MgYAu2Cd2 [P-3m1] by MS-PBEl → density of states within about 0.2 eV of the Fermi energy 0.442 states/eV per atom
NbAs [I41md], +3.6% shear strain between [100] and [001] by r²SCAN → mean distance to the closest neighbouring atom 2.610 Å, minimum first-shell distance around As 2.597 Å, longest As–neighbour distance in the first coordination sphere 2.653 Å
tetragonal Zr4NiPd [I422, No. 97] by HSE06 → frequency of the lowest Γ-point optical mode (negative values denote imaginary frequencies) 113.3 1/cm
LiNbO3-type ZnTiO3 by r2SCAN+D3(BJ)-ATM → ΔEf -2.7 eV atom⁻¹; vs observed: ZnTiO3 (R-3): formation enthalpy = -309.1 kcal/mol (298 K)
triclinic AgZnAlSe3 [P1, No. 1] by HSE12s → computed electronic band gap 1.8 eV
MoSi2C3 [Imm2] by SCAN+rVV10 → average volume per atom 11 Å3/atom
zinc blende MgSe, +0.8% biaxial strain in the (001) plane by r²SCAN → density ρ 3.260 g/cm³, mean distance to the closest neighbouring atom 2.576 Å, minimum first-shell distance around Se 2.576 Å, longest Se–neighbour distance in the first coordination sphere 2.576 Å, ε⊥ (normal to the (001) plane) -1.114 %; vs observed: unstrained MgSe (phase not stated): density = 4.21 g/cm³
trigonal TaW4Ru [P-3m1, No. 164] by WC → average volume per atom 16 Å3/atom